DFT results

| compound | space group | system | theory | remark | result |
|---|---|---|---|---|---|
| BeZnCdTe3 | Cc | - | PBE | - | hole conductivity effective mass (directional harmonic mean) 0.242 m_0 |
| Bi2TeSe2 | C2/m | freestanding sheet, 2 ML | PBE+D4 | - | hole conductivity effective mass (directional harmonic mean) 0.405 m_0 |
| In2Al3Ga3As8 | C2 | - | r²SCAN | - | hole conductivity effective mass (directional harmonic mean) 0.170 m_0; E_mix (ref. InGa3As4 and InAl3As4, both Amm2) 2.358 meV per atom |
| Al4As3P | P-43m | - | PBE | - | hole conductivity effective mass (directional harmonic mean) 0.262 m_0 |
| GeSiO4 | C2221 | - | PBE | - | hole conductivity effective mass (directional harmonic mean) 2.652 m_0 |
| CdSnSi2O7 | C2 | - | PBE+D3(BJ) | - | hole conductivity effective mass (directional harmonic mean) 1.874 m_0 |
| Ga5SbP3As | P1 | - | PBE | - | hole conductivity effective mass (directional harmonic mean) 0.135 m_0; E_mix (ref. Ga5P4As and Ga5Sb4As, both I-4) 22.38 meV per atom |
| PdPtSe2S2 | P-1 | - | PBEsol | - | hole conductivity effective mass (directional harmonic mean) 0.668 m_0; E_mix (ref. PdSeS and PtSeS, both P21/c) 0.902 meV per atom |
| Si3Ge3N8 | R-3m | - | PBE+D3(BJ) | - | hole conductivity effective mass (directional harmonic mean) 0.821 m_0 |
| Cd3HgZnTe5 | P1 | - | optB88-vdW | - | hole conductivity effective mass (directional harmonic mean) 0.103 m_0 |
| BiSb3S2Te4 | - | freestanding sheet | PBEsol | doubtful | hole conductivity effective mass (directional harmonic mean) 0.456 m_0 |
| BAs | P3m1 | freestanding sheet, 2 ML | PW91 | doubtful | hole conductivity effective mass (directional harmonic mean) 0.352 m_0 |
| In5GaSe5S | Cm | - | PBE+D3(BJ) | - | hole conductivity effective mass (directional harmonic mean) 0.155 m_0 |
| KRb3Cd4Cl12 | Im-3m | - | PBE | doubtful | hole conductivity effective mass (directional harmonic mean) 0.720 m_0 |
| In3Ga2P2As3 | R3m | - | r²SCAN | doubtful: the gap is so narrow that the bands may be inverted | hole conductivity effective mass (directional harmonic mean) 0.087 m_0 |
| SrH4O3 | Pmc21 | - | PBE+D3(BJ) | doubtful | hole conductivity effective mass (directional harmonic mean) 3.106 m_0 |
| Sr2NF | R-3m | - | PBE | doubtful | hole conductivity effective mass (directional harmonic mean) 2.995 m_0 |
| MgZn3Si4N8 | R-3m | - | PBEsol | - | hole conductivity effective mass (directional harmonic mean) 0.742 m_0 |
| AlCl3 | C2/m | freestanding sheet, 2 ML | vdW-DF-cx | - | hole conductivity effective mass (directional harmonic mean) 1.918 m_0 |
| GeSb2Se2Te2 | R3m | - | r²SCAN | - | hole conductivity effective mass (directional harmonic mean) 0.303 m_0 |
| MgZnCd4O6 | C2 | - | revPBE+D3(BJ) | - | hole conductivity effective mass (directional harmonic mean) 0.269 m_0 |
| Bi2Sb2Se3Te3 | Cm | freestanding sheet, layer number N = 1 | PBE+D3(BJ) | doubtful | hole conductivity effective mass (directional harmonic mean) 0.615 m_0 |
| HfTi3N4Cl4 | Cmm2 | - | PBE+D3(BJ) | doubtful | hole conductivity effective mass (directional harmonic mean) 0.357 m_0 |
| TiSn2S4Se2 | Cm | freestanding sheet, layer number N = 1 | PBE+D3(BJ) | doubtful: the gap is so narrow that the bands may be inverted | hole conductivity effective mass (directional harmonic mean) 0.282 m_0 |